r2SCAN+SOC run on TiPt8 (I4/mmm, No. 139), r2SCAN structure finished: mean Fermi velocity vF = 4.24 ×10⁵ m/s
r2SCAN+rVV10 run on 2×1 dimer-reconstructed (100) face of Si0.5Ge0.5, with one Cl bonded to each dimer atom, once it has adsorbed 3.3 × 10¹⁴ O cm⁻², 1.23 nm² cell (remark: a rebuilt layer, which a real surface needn't reach; one random arrangement of the alloy; this method missed its lab check on level shifts) finished: vacuum level shift relative to the unmodified surface, referenced to the electrostatic potential deep in the slab = 0.00 eV
DFT (r2SCAN) run on amorphous oxide with a metal composition of In:Ga:Zn = 1:3:6, Ga atom (bonded to 4 O; 3.14 Å from the defect) at interstitial H (charge +1; as a hydroxyl; nearest metals Ga at 2.4 Å, Zn at 2.4 Å, Ga at 2.6 Å, In at 2.9 Å and Ga at 3.1 Å) (remark: such values missed their lab check; a learned potential made the glass; the sign means little, as η is near 1) finished: quadrupole interaction constant C_Q of the ⁷¹Ga nucleus = 25.8 MHz, electric field gradient asymmetry parameter = 0.98
DFT (r2SCAN) run on amorphous In-Ga oxide (In:Ga = 1:1), O atom (bonded to 3 Ga; 2.72 Å from the defect) at an O vacancy holding two H (charge 0; as two H on metals; the missing O was bonded to 1 In and 2 Ga; nearest metals Ga at 1.9 Å, Ga at 2.0 Å, In at 2.2 Å, In at 3.2 Å and Ga at 3.2 Å) (remark: such values missed their lab check; a learned potential made the glass) finished: electric quadrupole coupling constant C_Q of the O-17 nucleus = 4.25 MHz, electric field gradient asymmetry parameter = 0.50
rev-vdW-DF2 run on α-cristobalite SiO2(101) with 4.9 single silanols per nm², band of the Ru-C stretch of CH bonded to two C and Ru (one mode per cell) at the reacting site after the step O-H* + RuCp2 → O-Ru(C5H5)* + CpH, 1.6 nm² cell (remark: the product may have lower forms) finished: mean bond length ⟨r⟩ of the stretching bonds = 2.093 Å
DFT (r2SCAN) run on peroxide O-O bond arising from self-trapping of holes (net charge +2) in amorphous In-Ga-Zn-O with [In]:[Ga]:[Zn] = 1:1:2, on atoms within a few Å of an O site at the top of the valence band, originally bonded to Zn at 1.83 Å, Zn at 1.91 Å, Zn at 1.92 Å (remark: a learned potential made the glass; not checked against measurements, and a related check on crystals missed; a single hole may be bound too weakly; one site in one model; the holes would rather be in the valence band) finished: effective electron–electron correlation energy U = 0.36 eV
LAK on r2SCAN geometries run on amorphous oxide with a metal composition of In:Ga:Zn = 1:4:1, Ga atom (bonded to 4 O; 3.97 Å from the defect) at interstitial H (charge -1; as a hydroxyl; nearest metals Ga at 2.4 Å, Ga at 2.5 Å, In at 2.6 Å, Ga at 2.7 Å and In at 2.9 Å) (remark: such values missed their lab check; a learned potential made the glass; metals trap two of the electrons, and in HSE06 such forms are almost never as stable as charge +1; includes a lasting rearrangement of the glass) finished: quadrupole interaction constant C_Q of the ⁷¹Ga nucleus = 16.1 MHz
RPBE//rev-vdW-DF2 run on decomposition of adsorbed AlCp(CH3CH(CH2)CH3)2 to adsorbed AlCp(CH3CH(CH2)CH3) and adsorbed CH3CH(CH2)CH3 on the Al/Rh-terminated (110) surface of RhAl finished: intrinsic activation energy of the surface step, from the adsorbed reactant = 0.34 eV, Ea,app (from the gas-phase reactant) = 0.25 eV
r2SCAN+rVV10 run on amorphous Si3N4 with 4.3 NH2 and 4.3 NH per nm², reaction CHO2* + H2O → HCOOH + OH* at a full inhibitor layer of HCOOH (bound by HCOOH + NH2* → CHO2* + NH3; 4.3 per nm²), 1.16 nm² cell (remark: this method missed its lab check on layers' densities and losses; its edge-sharing tetrahedra may be unusually reactive; one patch of a glass that a learned potential made; the slab has a lower form) finished: ETS − EIS, with the adsorbed state as initial state (IS) = 0.78 eV, saddle-point energy relative to the isolated reactants = 0.21 eV, reaction energy from the separated reactants to the adsorbed products = -0.29 eV, ΔEr for non-interacting reactants going to non-interacting products = -0.11 eV, desorption energy of the gaseous by-product = 0.18 eV
DFT (r2SCAN) run on wurtzite AlN (P63mc), interstitial W (remark: the spin is unsure; a lower state may be missing; the guest may have taken a host atom's site) finished: number of unpaired electrons in the +5 charge state = 1, number of unpaired electrons in the +4 charge state = 2, W site-projected magnetic moment inside the PAW augmentation sphere, defect charge +5 = 0.79 μ_B, W site-projected magnetic moment inside the PAW augmentation sphere, defect charge +4 = 1.41 μ_B
scalar-relativistic PBE0 run on isolated neutral Ba–Tl atom pair, lowest electronic state found, spin-unrestricted (remark: unlike r2SCAN's) finished: number of excess majority-spin electrons at a distance of 0.8 Å = 5, number of excess majority-spin electrons at a distance of 1 Å = 3
RPBE//r2SCAN+rVV10 run on clean Cu(111), H2O adsorbed on a full inhibitor layer of butylphosphonic acid (bound by BuPO3H2 → PC4H10O3* + ½ H2; 5.4 per nm²), 1.48 nm² cell (remark: r2SCAN+rVV10 missed its lab check on layers' densities and losses; includes a rearrangement of the surface) finished: molecular E_ads, negative for exothermic adsorption = 1.01 eV